DFT results

DFT (r2SCAN) run on Pb2CdSSe2 [Imm2], (010) surface, 8.9 Å film finished: ⟨dNN⟩ = 2.831 Å, distance between the top and bottom atomic planes of the slab = 6.175 Å, closest atom–atom distance = 2.730 Å
DFT (PBEsol) run on CuInGe2O6 [R3] finished: average DOS within approximately ±0.4 eV of the Fermi level = 0.677 states/eV per atom